Simulation summary

1. LuCo2Sn (Fm-3m), double counting: fixed, kelvin: 600: PBEsol+DMFT at 600 K with a fixed double counting, paramagnetic gap in the paramagnetic DMFT spectral function 0.0 eV, mass renormalisation factor within DMFT 2.2, Sommerfeld coefficient γ per formula unit from DMFT 45.0 mJ/(mol K²), maximum single-axis long-lived local moment of the paramagnetic phase from DMFT 0.6 μB, largest instantaneous local magnetic moment along one axis from DMFT 1.46 μB
2. rubidium vanadium antimonide RbV3Sb5 (P6/mmm), double counting: fixed, kelvin: 600: PBEsol+DMFT at 600 K with a fixed double counting, paramagnetic gap in the paramagnetic DMFT spectral function 0.0 eV, mass renormalisation factor within DMFT 1.3, Sommerfeld coefficient γ per formula unit from DMFT 21.3 mJ/(mol K²), maximum single-axis long-lived local moment of the paramagnetic phase from DMFT 0.3 μB, largest instantaneous local magnetic moment along one axis from DMFT 1.92 μB; vs lab value: RbV3Sb5 (P6/mmm): band gap = 0 eV (a metal, no gap)